CaH4SeO6 (C2/c), S substituting for O (next to 2 H and 1 Se), 1 in 12 by AM05 (remark: doubtful: it includes the strain energy of another functional's geometry) -> ΔE_sub 2.37 eV
SrRa2Po3 (P-3m1, trigonal), (10-10)-oriented surface, 8.7 Å film by DFT-HSE06 -> CBM depth below vacuum 2.96 eV
Zn3Mg2S4Se (I-4m2, tetragonal), (100)-oriented surface, 5.8 Å film by PBEsol+D3(BJ) (remark: doubtful: it includes the strain energy of another functional's geometry) -> surface formation energy 0.88 J m⁻²
Ta3Mo5C4N4 (Cm) by MS-PBEl -> average DOS within approximately ±0.4 eV of the Fermi level 0.312 states/eV per atom
Al5InP4Sb2 (P3m1, trigonal), Sn dopant on an Al site (Sn(Al)) (site 1 of 5), 1 in 15 by r²SCAN+SOC -> ΔE_sub 1.84 eV
TiCoSi (titanium cobalt silicide) (C2/m, monoclinic) by DFT-r2SCAN -> average DOS within approximately ±0.4 eV of the Fermi level 0.645 states/eV per atom
Ti-Ru compound Ti4Ru (R-3m, rhombohedral), (10-10)-oriented surface, 6.4 Å film by DFT-PBEsol -> surface formation energy 2.49 J m⁻²
RbTcF6 (rubidium technetium fluoride) (R-3m, rhombohedral) by DFT-r2SCAN -> cell volume per atom 16.0 Å^3/atom
BaLa5Sb6 (barium lanthanum antimonide) (C2/m, monoclinic) by DFT-PBEsol -> bulk elastic modulus 51 GPa
alpha-CTa2 by PET-MAD-S 1.6 (machine-learned potential) -> heat of formation -0.72 eV/atom; vs expt.: formation enthalpy -210 kJ/mol (298.15 K)
V-Pt-Pd compound VPt2Pd6 (Fmmm, orthorhombic), (100)-oriented surface, 7.7 Å film by PET-OMat-S (machine-learned potential) -> surface formation energy 1.74 J m⁻²
LaScNi2Ga2 (P-3m1), (10-10) surface, 14.7 Å film by SOGGA (remark: doubtful: it includes the strain energy of another functional's geometry) -> surface formation energy 1.64 J m⁻²
Hf2TiNbSi8 (Pm) by OFR2 -> average DOS within approximately ±0.4 eV of the Fermi level 0.363 states/eV per atom
Ga2AgAsSe2 (I-4m2, tetragonal), (100)-oriented surface, 6.0 Å film by DFT-r2SCAN (remark: doubtful) -> work function 4.70 eV
Sc3C2Sb (P63/mmc), W substituting for Sc (3-fold site), 1 in 18 by DFT-PBEsol (remark: doubtful: the cells may differ in a second way, such as a distortion that only some of them made, so their differences needn't come from the stated change) -> average DOS within approximately ±0.4 eV of the Fermi level 0.343 states/eV per atom
TiAs (titanium arsenide) (P213, cubic), (001)-oriented surface, 10.0 Å film by DFT-PBEsol -> surface formation energy 1.41 J m⁻²
Nb-Pt-Zn compound NbPt9Zn2 (P4/mmm, tetragonal), Li dopant on a Zn site (Li(Zn)), 1 in 4 by DFT-r2SCAN -> lattice parameter along the a axis 3.922 Å, cell length c 11.68 Å, mean distance between the dopant and its 12 nearest neighbours 2.760 Å, change in average atomic volume -0.503 %
cubic perovskite MnSrO3 by DFT-HSE06 -> largest on-site spin moment 2.685 Bohr magnetons; vs expt.: ordered moment 2.6 μB (cubic perovskite, for Mn)
Sc2InS (scandium indium sulfide) (R3m, rhombohedral), (11-20)-oriented surface, 7.0 Å film by DFT-PBEsol -> average DOS within approximately ±0.2 eV of the Fermi level 0.820 states/eV per atom
Ta-Rh-Ni-Zn compound TaRhNiZn (I-4m2, tetragonal), Nb dopant on a Ta site (Nb(Ta)), 1 in 8 by DFT-r2SCAN -> lattice parameter along the a axis 3.884 Å, cell length c 7.254 Å, mean distance between the dopant and its 12 nearest neighbours 2.691 Å, change in average atomic volume 0.062 %
CeHg (Pm-3m), (110) surface, 8.0 Å film by MACE-MPA-0 (machine-learned potential) -> surface formation energy 0.66 J m⁻²
ScAgCr2O8 (scandium silver chromium oxide) (I-4m2, tetragonal), neutral O-site vacancy (V(O)) (2-fold site), 36-atom cell by DFT-HSE06 (remark: doubtful) -> calculated largest energy gap near the Fermi level 1.990 eV
ScIn4N5 (scandium indium nitride) (I4/m, tetragonal), (100)-oriented surface, 3.6 Å film by DFT-HSE06 (remark: doubtful) -> calculated band-gap energy 0.23 eV
ScInGaN3 (scandium indium gallium nitride) (P3m1, trigonal), Y dopant on a Sc site (Y(Sc)) (site 2 of 2), 1 in 6 by r²SCAN+D3(BJ) (remark: doubtful: it includes the strain energy of another functional's geometry) -> ΔE_sub 0.75 eV